Calculated properties

Ti-Ag-Cu-Ga compound Ti₂AgCuGa₂ (space group P6̄m2, #187), under 12 GPa | HSE06 | computed band-gap energy: 0.00 eV
AgHg2LuSe2S2 (space group Cm) | HSE06 | computed band-gap energy: 0.83 eV
SrSnSSe (space group Pmm2, #25) | MS2 | computed band-gap energy: 0.40 eV
CdZn₃S₂Se₂ (space group Amm2, #38), using the MgZn₃S₂Se₂ cell parameters | HSE06 | computed band-gap energy: 2.31 eV
SrThBr₆ (strontium thorium bromide) (space group R3̄, #148), -1% biaxial strain parallel to (0001) | optB88-vdW | computed band-gap energy: 3.90 eV
Rb2BaSrSb2 (space group P-4m2) | LDA | computed band-gap energy: 0.83 eV
TiSiC₂ (space group R3m, #160), +1% biaxial strain parallel to (0001) | HISS | computed band-gap energy: 2.11 eV
Ruddlesden-Popper Ba₂ZrO₄ (space group I4/mmm, #139), uniaxial [100] strain of +2% | DD-RSH-CAM | computed band-gap energy: 5.74 eV
argutite (germanium(IV) oxide), +2.4% axial strain along [110] at fixed cross-section | revM11 | computed band-gap energy: 9.37 eV; vs experimental value: unstrained GeO2 (rutile, P42/mnm): optical gap 5.35 eV (direct-allowed transition)
CaB₂ZrO₆ (space group R3̄c, #167) | HISS+SOC | computed band-gap energy: 7.38 eV
Sc₃AlN₄ (scandium aluminum nitride) (space group Pmmn, #59) | r²SCANh (remark: doubtful) | computed band-gap energy: 1.20 eV
Ti₃Se₅S (space group P31m, #157) | HSE06+D3(BJ) | computed band-gap energy: 0.00 eV